Tl3HCl4 [No. 31] was studied in r²SCAN, where its average volume per atom equals 32.9 Å3/atom.